DFT results

- magnesium zinc oxide MgZn₂O₃ [R3m], gap: name QSGW with the vertex gap 4.593 direct_gap 4.593, wavelength: 222: Independent particles on r2SCAN's bands threshold energy hν for an absorption coefficient of 1 per micron 4.60 eV, index of refraction n(λ → ∞) at the independent-particle level 1.74